Compound	Space group	System	Theory	Remark	Result
rhombohedral Ti4C3N	R-3m	neutral N vacancy, 32-atom simulation cell, with respect to the elemental phases	PET-OMat-S (machine-learned potential)	-	defect formation energy 2.83 eV
tetragonal aluminum gallium arsenide AlGaAs2	P4/mmm	Si at the Al position, 1 out of 8	SevenNet-0 (machine-learned potential)	-	substitution energy 0.89 eV
rhombohedral Pb2PF	R-3m	-	DFT-PBE	-	density of states within about 0.4 eV of the Fermi level 0.062 states/eV per atom
monoclinic Al2In3P3As2(0 1 0) surface	Cm	6.1-Å-thick slab	DFT-PBEsol	-	surface energy 0.77 J/m2
cubic Sc8CuAg3Al4 intermetallic	Pm-3m	-	SevenNet-l3i5 (machine-learned potential)	-	volume 20.0 Å³/atom
trigonal Mo2W2S7Te	P3m1	-	PBE+D3(BJ)	-	lattice constant a 3.192 Å; lattice constant c 24.58 Å
monoclinic Ti2SiGe(1 0 0) surface	C2/m	6.6-Å-thick slab	DFT-PBE	-	work function 3.63 eV
antifluorite Li2Se	Fm-3m	neutral Se interstitial, 48-atom cell, Se-rich	DFT-r2SCAN	doubtful: it includes the strain energy of another functional's geometry	defect formation energy 1.80 eV
C15 Laves phase BaPd2	Fd-3m	-	DFT-PBEsol	-	density of states within about 0.4 eV of the Fermi level 0.302 states/eV per atom
CaZn2Sb2	-	(10-11) film, about 14 Å thick, with Sn for the outermost Zn	DFT-PBE	-	ionization energy 3.68 eV
rhombohedral cesium sodium gallium chloride Cs2NaGaCl6	R-3m	-	DFT-PBE	-	energy of formation -1.85 eV/atom
orthorhombic iron aluminum fluoride FeAlF5(1 0 0) surface	Immm	9.0-Å-thick slab	DFT-PBEsol	-	electron affinity 4.33 eV
orthorhombic hafnium zirconium titanium oxide HfZrTi2O8	Cmm2	vanadium at the Ti position (site 1 of 2), V doping level: 12.5%	DFT-r2SCAN	-	net spin moment of the cell 1 μB; largest spin moment on one atom 0.805 μB
rhombohedral hafnium titanium carbide Hf4TiC5	R-3m	-	DFT-r2SCAN	-	density of states within about 0.4 eV of the Fermi level 0.134 states/eV per atom
MgMn2Te3	P-3m1	Bi substituting for Mn (next to 1 Mg, 1 Mn and 6 Te), 1 in 12	PET-OMat-S (machine-learned potential)	-	substitution energy 0.60 eV
rhombohedral lithium niobium bismuth oxide Li2NbBiO6	R3	Hf at the Nb position, 1 out of 4	LDA+U	-	net spin moment of the cell 0.963 μB; largest spin moment on one atom 0.093 μB